Task: estimate the GGA-PBEsol result for NaGaAs (C2/m) (+2.25% shear strain between [001] and [010]) (remark: without LO-TO splitting).
Answer: highest zone-center phonon 261 cm⁻¹

Q: What does HSE12s give for Mg2Zn2S3Se (P3m1) (+2% uniaxial strain along [11-20], other dimensions held)?
A: The theoretical band gap is 3.0 eV.